| Formula | Space group | Theory | Average nearest-neighbor distance around Co (CN = 15) [Å] |
|---|---|---|---|
| MnCoB | Ima2 | r2SCAN meta-GGA | 2.513 |